Formula  Space group  System  Functional  Remark  Result
monoclinic (P21/c) Hf0.5Zr0.5O2 with Y on 6.25% of the cation sites, Ce on 3.12% of the cation sites and compensating vacancies on 1.56% of the O sites  -  stress-free, one quasi-random Zr15Hf14Y2CeO63 cell  r²SCAN+rVV10  -  Born effective charge Z* of Y (average) 3.90 e; Born effective charge Z* of Hf (average) 5.15 e; Born effective charge Z* of Zr (average) 5.24 e; Born effective charge Z* of Ce (average) 5.33 e; Born effective charge Z* of O (average) -2.60 e
gaseous MoO2(OiPr)  -  name: isopropoxodioxomolybdenum  ωB97M-V//ωB97X-D3(BJ)  -  weight of Mo-centered 4d orbitals in the vertical-ionization hole orbital 56 %; weight of O-centered 2p orbitals in the vertical-ionization hole orbital 20 %; weight of Mo-centered 5s orbitals in the vertical-ionization hole orbital 19 %; portion of the vertically ionised orbital falling outside the shells occupied in the free atoms 6 %; RMS radius of the vertically ionized orbital 1.4 Å
EI fragmentation of gaseous V(OH) to V⁺ (V(OH) + e⁻ → V⁺ + OH + 2e⁻)  -  -  r²SCAN-D4//ωB97X-D3(BJ)  not checked against measurements  thermodynamic threshold energy at 0 K 11.34 eV
Hf  P6₃/mmc  Al in solid solution  optB86b-vdW on r²SCAN geometries  the same calculation in r2SCAN missed its lab check on differences between solutes  equilibrium Ea for diffusion via vacancies, from the ground-state site 3.30 eV
otherwise Cl-covered Si(001)-2×1  -  reaction H* + H* → H2(g) (recombinative desorption) at the two atoms of one dimer (Ge-H and Ge-H), 2.36 nm² cell  RPBE//r²SCAN+rVV10  r2SCAN+rVV10 missed its lab check on barriers  activation energy Ea 2.08 eV; reverse barrier height with respect to the products in their adsorbed state 1.02 eV
alpha-Al₂O₃  R3̄c  oxygen-site hydrogen, q = +1, without phonon-carrier scattering, orientational average  PBEsol (partly with r²SCAN force constants) + T-matrix and Boltzmann transport  the same calculation in r2SCAN missed its lab check on dopants that give free carriers; the defect's scattering is probably a little low  κ_lat(300 K) at a defect concentration of 1×10¹⁷ cm⁻³ 36.5 W/mK; κL at 300 K with 1 × 10¹⁸ defects/cm³ 36.4 W/mK; lattice thermal conductivity at 300 K for a defect concentration of 1 × 10¹⁹ cm⁻³ 36.1 W/mK; lattice contribution to the thermal conductivity at 300 K with 1 × 10²⁰ defects per cm³ 33.3 W/mK; lattice thermal conductivity κL (300 K, 1e21 defects/cm³) 22.6 W/mK
gas-phase ion-pair formation e⁻ + InCl3(NHMe2) → InCl2(NHMe2)⁺ + Cl⁻ + e⁻  -  -  PBE0-D3(BJ)//ωB97X-D3(BJ)  not checked against measurements  thermodynamic threshold energy at 0 K 7.24 eV
TiN(001)–amorphous Al₂O₃–TiN(001) junction  -  mean line of the regular O atoms 3 to 5.5 Å from the metal in the amorphous Al2O3 in a stack  PBEsol ΔSCF on r²SCAN geometries  one small model of the interface; the stack has a lower, rebuilt form; the oxide's binding energies are probably too high  O 1s binding energy relative to the Fermi level, calibrated to one measured line 532.59 eV
a 3-atom Ru cluster on bare MgO(100)  -  lowest form found, unreacted with the surface  rev-vdW-DF2  the same calculation in r2SCAN+rVV10 missed its lab check  average adatom–adatom binding energy per atom of the cluster, isolated-adatom reference (positive = attractive) 2.00 eV; detachment energy of one atom to an isolated adatom 3.13 eV; formation energy per atom relative to the bulk metal 3.72 eV; average energy per atom needed to remove all atoms of the cluster from the surface to vacuum as free atoms 3.44 eV
gas-phase dissociation ScCl2(OMe)⁺ → ScCl(OMe) + Cl⁺  -  -  ωB97M-V//ωB97X-D3(BJ)  not checked against measurements  reaction energy for dissociation at 0 K 8.13 eV
elementary step CH₃C(C)CHC(C)CH* + * → CH₃C(C)CHC(C)C* + H* on Ru(0001)  -  -  harmonic transition-state theory on optB88-vdW//rev-vdW-DF2  the same calculation in rev-vdW-DF2 missed its lab check on barriers  200 °C forward rate constant, log10(k/s⁻¹) 7.5; 300 °C forward rate constant, log10(k/s⁻¹) 8.5; 400 °C forward rate constant, log10(k/s⁻¹) 9.2; log10 of the reverse rate constant in s⁻¹ at 300 °C, per site at unit coverages 8.2
α-cristobalite SiO2(101) with 4.9 single silanols per nm²  -  etch step (*NH)(*O)2SiF + HF(g) + HF(g) → (*NH)(*O)SiF2 + *OH + HF(g) (HF breaking the Si-O back bond, with a second HF as the proton's relay; NH in place of one of the site's O neighbours), 1.63 nm² cell  transition-state theory on r²SCAN+rVV10  this method missed its lab check on barriers; a higher saddle may lie on the way  log₁₀ of the surface reaction rate constant k (s⁻¹) from the adsorbed state at 25 °C -11.6; log₁₀ of the surface reaction rate constant k (s⁻¹) from the adsorbed state at 250 °C -1.7; log₁₀ of the surface reaction rate constant k (s⁻¹) from the adsorbed state at 600 °C 3.5
reactant complex of the gas-phase reaction HfCpCl3 + cyclo[OSiH2OSiH2] → Hf(OSiH2OSiH2Cl)CpCl2  -  singlet; second reactant: a molecular model of a siloxane ring of two Si; surface modeled: silica  PBE0-D3(BJ)//ωB97X-D3(BJ)  not checked against measurements  298 K enthalpy referenced to the isolated reactants -70.0 kJ/mol
electron-impact dissociative attachment of TiFCl gas forming TiCl and F⁻  -  -  PBE0-D3(BJ)//ωB97X-D3(BJ)  not checked against measurements  thermodynamic threshold energy at 0 K 3.02 eV
CO_ads on iridium (211)  -  -  detailed balance with unit sticking on optB88-vdW//rev-vdW-DF2  the same calculation in rev-vdW-DF2 missed its lab check on binding energies  desorption rate constant at 200 °C, log10(k/s⁻¹) -9.1; desorption rate constant at 300 °C, log10(k/s⁻¹) -4.8; desorption rate constant at 400 °C, log10(k/s⁻¹) -1.9
amorphous InGaZnO₄ (a-InGaZnO₄)  -  Ga atom (bonded to 4 O; 3.34 Å from the defect) at an O vacancy holding one H (charge +1; as H on metal; the missing O was bonded to 1 In, 1 Ga and 2 Zn; nearest metals Ga at 1.9 Å, Zn at 2.3 Å, Zn at 2.4 Å, In at 2.5 Å and Zn at 3.2 Å)  DFT (r2SCAN)  such values missed their lab check; a learned potential made the glass  ⁷¹Ga quadrupole coupling C_Q (eQV_zz/h) 6.8 MHz; EFG asymmetry parameter η 0.60